Computed values

| crystal | case | functional | work function φ [eV] |
|---|---|---|---|
| Cu3Au-type MnNi<sub>3</sub> | (111) surface, 8.2 Å film | DFT-LDA | 4.85 |